Calculated properties

formula	space group	functional	E_form [eV per atom]
W2VN3	R32	r²SCAN	-0.64